DFT results

Sr6LiMgIn4 [C2/m], -1.5% [100] uniaxial strain; HSE06; DOS within ~0.4 eV of E<sub>F</sub> 0.607 states/eV per atom